Simulation summary

Crystal, Space group, System, Functional, Remark, Result
MoS2, -, "recoiling S atom, 2H polytype, bonded to 3 Mo, 150-atom cell at 0 K, at r2SCAN+rVV10's lattice, kicked about 3° off [0001], 47° from pointing at a bonded neighbour, on a line that passes 0.2 Å from the S atom 3.1 Å ahead", r²SCAN molecular dynamics, -, maximum displacement of the primary knock-on atom after a recoil of 32.6 eV 3.98 angstrom; maximum displacement of the primary knock-on atom after a recoil of 35.7 eV 4.32 angstrom
"Si(100)-(2×1) with every dimer capped by one NH2 and one H, the NH2 groups aligned on one side of the row", -, "F atom (bonded to Si; 0.1 Å above the adsorbate-free surface's top heavy atom; one of 3 alike) of intact adsorbed SiF4, adsorbate coverage of 0.85 per nm²", r²SCAN ΔSCF on r²SCAN+rVV10 geometries, not checked against measurements, F 1s binding energy shift relative to F bonded to Si in gas-phase SiF4 -3.83 eV; ΔBE_initial(F 1s) vs. F bonded to Si in SiF4(g) -1.61 eV; final-state component ΔE_final of the F 1s shift from F bonded to Si in SiF4 gas -2.22 eV
single indium atom on free-standing monolayer 1H-MoS2 with O in place of both S atoms of one column, -, at its landing site, r²SCAN+rVV10, the spin state depends on the k-mesh, Hirshfeld magnetic moment of In 0.00 μ_B; net spin magnetization 1 μ_B
stepped Mo(321) slab with one Sc-for-Mo substitution in its topmost atomic plane, -, -, rev-vdW-DF2, this method missed its lab check on pure metals, Sc-for-Mo substitution energy vs. solid scandium and molybdenum -1.36 eV; segregation energy E_seg with respect to the same type of site at a depth of 4.0 Å (negative if this site is favoured) -1.18 eV
amorphous ternary oxide containing indium and gallium in a mole ratio of 1 to 5, -, "Ga atom (bonded to 4 O; 3.52 Å from the defect) at an O vacancy holding two H (charge +2; as one H on metal and a hydroxyl; the missing O was bonded to 3 Ga; nearest metals Ga at 1.9 Å, Ga at 1.9 Å, Ga at 3.1 Å, Ga at 3.8 Å and Ga at 3.9 Å)", LAK on r²SCAN geometries, "such values missed their lab check; a learned potential made the glass; the sign means little, as η is near 1", ⁷¹Ga quadrupolar coupling constant C_Q -18.8 MHz
H2SO4-mediated In–O bond scission in the In2O3 model cluster In(OH)2(H2O)-OIn(OH)2(H2O) in water, -, "1 M preassembled etchant plus 3 more explicit water molecules, initial binding of the incoming ligand at the metal, not the lowest channel identified", r²SCAN-D4/SMD//B3LYP-D4, "this method missed its lab check; the metal has fewer neighbors than in many solids, so may react far more easily than its film; the metal may hold too few waters; ωB97M-V's barriers on metals are below measured ones; forms with a further bridge, which can be much lower, were left out", "ΔG‡(25 °C, largest rise from reactants or any earlier minimum) 54.4 kJ mol⁻¹"
ordered In0.5Al0.5P, "P-4m2, No. 115", boron in an interstitial position, DD-RSH-CAM, a charge may not be stable; a lower state may be missing; a further charge may be stable; this method missed its lab check, lowest value of q among the stable charge states -2 e
"adsorbed CHCCHCC on CoAl(110) (mixed Al/Co termination, I precoverage 3.3 nm⁻²)", -, supercell area of 0.91 nm², rev-vdW-DF2, this method missed its lab check on clean surfaces, "formation energy relative to CH4(g) and H2(g) 6.80 eV; change in adsorbate binding energy from the clean surface (positive = weakened, negative = strengthened) 0.83 eV"
monoclinic HfO2, "P2_1/c, No. 14", "nitrogen–tantalum defect pair (N(O)–Ta(Hf)), charge -1, spin 1/2, on the O site with 4 Hf at a mean 2.20 Å, about C1 symmetry, nucleus: Hf with 6 O at 2.06 to 2.26 Å and 1 N at 2.11 Å, 3.48 Å from the atom with the most spin", PBEsol on HSE06 geometries, -, integrated spin magnetization in the atom's Voronoi volume 0.018 electrons
In-doped wurtzite ZnO with In on 12.5% of cation sites and charge-compensating vacancies on 6.25% of cation sites, -, "zero stress, one Zn39In6O48 SQS supercell, coherent switching path through the planar layered-hexagonal structure", r²SCAN+rVV10, not checked against measurements, "polarization switching barrier 53.5 meV per formula unit; energy of the polarization-reversed state with respect to the starting state, for a fixed dopant arrangement 6.8 meV per formula unit; spontaneous polarisation along c, taken as half the switched charge 65.8 μC cm⁻²"
ferroelectric NbLiO3, -, iridium dopant on a lithium site, hybrid DFT (HSE06), "spin-orbit coupling matters here, and is left out; less sure for a partly filled d or f shell; the host's gap is unsure", transition level (+5/+4) above Ev 1.21 eV; transition level (+5/+4) below Ec 3.92 eV; transition level (+4/+3) above Ev 1.81 eV; transition level (+4/+3) below Ec 3.32 eV; triple donor level (+3/+2) above Ev 2.26 eV; triple donor level (+3/+2) below Ec 2.87 eV
"amorphous multicomponent oxide with In, Ga and Zn cations in a mole ratio of 1:3:2", -, "O atom (bonded to 1 In, 1 Ga and 2 Zn; 2.83 Å from the defect) at an O vacancy (charge 0; the missing O was bonded to 2 Ga and 1 Zn; nearest metals Ga at 1.5 Å, Ga at 1.5 Å, Zn at 2.0 Å, Ga at 2.9 Å and Zn at 3.5 Å)", DFT (r2SCAN), such values missed their lab check; a learned potential made the glass, oxygen-17 quadrupolar coupling C_Q 4.04 MHz; quadrupole asymmetry parameter η 0.64